Computed values

Task: estimate the r2SCAN+rVV10 result for Ag16CdGa8Al7Te32 [I-4].
Answer: magnetic moment 0.0 μB/atom

Q: What does r²SCAN give for copper indium vanadium oxide (Cu16In7VO32) [C2] (remark: the magnetic order is undecided)?
A: The magnetic moment is 0.1 μB/atom.

Q: What does r²SCAN give for a neutral O vacancy (V_O) in 6H-perovskite Ba3InRu2O9 (μ_O at the O-rich limit)?
A: The formation energy is 3.6 eV.

Q: What does HSE give for In2SeS [R3m]?
A: The calculated band gap is 1.4 eV.

Q: What does r2SCAN+rVV10, against HSE06's band edges give for a F interstitial defect (F_i) in mercury zinc sulfide (Hg3ZnS4) [P-43m]?
A: The defect's donor level, below the conduction-band bottom is 0.70 eV, the defect's acceptor level, above the valence-band top is 0.34 eV and the defect's deepest level, from the nearer band edge is 0.34 eV.

Q: What does r²SCAN give for an isolated As solute atom in Cr3Si-type trimolybdenum silicide?
A: The heat of solution of As on Si's site is -0.19 eV, the heat of solution of As on Si's site at saturation is 0.52 eV, the change of volume by one atom of As on Si's site is 1.7 Å³ and the binding energy of As on Si's site with a vacancy is 0.45 eV.

Task: estimate the r²SCAN result for the (111) facet of intermetallic TmPd6Bi [Fm-3m].
Answer: surface energy 1.2 J/m2

Task: estimate the r2SCAN+rVV10 result for SrTiSi2O7 [P21/c].
Answer: density 3.76 g/cm³, energy above competing phases 13 meV/atom and cohesive energy 6.58 eV/atom